First-principles data

At the transition-state theory on HSE06-D3(BJ)//r2SCAN+rVV10 level, the reaction O-H* + AlH3(NMe3) → O-AlH2(NMe3)* + H2 (AlH3(NMe3) = trihydrido(trimethylamine)aluminium) on methylated amorphous SiO2 as a model for SiOCH, with 2.8 Si–CH3 nm⁻² and 1.4 OH nm⁻² (1.45 nm² cell, gas at 10 Pa) (remark: not checked against measurements; one patch of a glass that a learned potential made; the slab may have a lower form) shows a log10 of the desorption rate constant of the gaseous product in s⁻¹ at 250 °C of 13.0.